DFT results

[the study of a defect (r²SCAN+rVV10, against HSE06's band edges)] delafossite AlCuO2 (space group R-3m), hydrogen in an interstitial position (H(i)): ΔH_f of the defect at E_F = E_VBM + E_g/2 in its most favorable growth limit = 1.85 eV
[the study of a defect (r²SCAN+rVV10, against HSE06's band edges)] AgPo2I (space group P21/c), hydrogen in an interstitial position (H(i)): ΔH_f of the defect at E_F = E_VBM + E_g/2 in its most favorable growth limit = 1.90 eV
[the study of a defect (r²SCAN, against HSE06's band edges)] γ-WBi2O6, lead-for-bismuth substitution (Pb(Bi)): ΔH_f of the defect at E_F = E_VBM + E_g/2 in its most favorable growth limit = 0.57 eV, classical capture barrier height in the configuration coordinate diagram = 0.20 eV
[the study of a defect (r²SCAN, against HSE06's band edges, with one trapped carrier's self-interaction removed)] strontium tin sulfide (Sr3SnS) (space group Pnma), hydrogen in an interstitial position (H(i)): ΔH_f of the defect at E_F = E_VBM + E_g/2 in its most favorable growth limit = 0.49 eV
[the study of a defect (r²SCAN, against HSE06's band edges)] zinc beryllium sulfide (ZnBeS2) (space group Pmc21), lithium-for-beryllium substitution (Li(Be)): ΔH_f of the defect at E_F = E_VBM + E_g/2 in its most favorable growth limit = -0.61 eV
[the study of a defect (r²SCAN+rVV10, against HSE06's band edges, with one trapped carrier's self-interaction removed)] Al2TeS2 (space group I41md), zinc-for-aluminum substitution (Zn(Al)): ΔH_f of the defect at E_F = E_VBM + E_g/2 in its most favorable growth limit = 0.41 eV
[the study of a defect (r²SCAN+rVV10, against HSE06's band edges, with one trapped carrier's self-interaction removed)] AlCaLi3Te2Se2 (space group Pnma), arsenic-for-selenium substitution (As(Se)): ΔH_f of the defect at E_F = E_VBM + E_g/2 in its most favorable growth limit = 0.81 eV
[the study of a defect (r²SCAN+rVV10, against HSE06's band edges)] lithium silver iodide (LiAg2I3) (space group Imm2), hydrogen in an interstitial position (H(i)): ΔH_f of the defect at E_F = E_VBM + E_g/2 in its most favorable growth limit = 1.88 eV
[the study of a defect (r²SCAN+rVV10, against HSE06's band edges)] Ba4Bi2Te (space group I-42d), interstitial H: ΔH_f of the defect at E_F = E_VBM + E_g/2 in its most favorable growth limit = 0.78 eV
[the study of a defect (r²SCAN, against HSE06's band edges)] PbSb2O6-type SrSb2O6 (space group P-31m), interstitial H: ΔH_f of the defect at E_F = E_VBM + E_g/2 in its most favorable growth limit = -0.12 eV
[the study of a defect (r²SCAN+rVV10, against HSE06's band edges)] Rb2GeSe3 (space group C2/m), arsenic-for-selenium substitution (As(Se)): ΔH_f of the defect at E_F = E_VBM + E_g/2 in its most favorable growth limit = 1.07 eV
[the study of a defect (r²SCAN+rVV10, against HSE06's band edges)] CsNiCl3-type CdCsBr3, hydrogen in an interstitial position (H(i)): ΔH_f of the defect at E_F = E_VBM + E_g/2 in its most favorable growth limit = 2.04 eV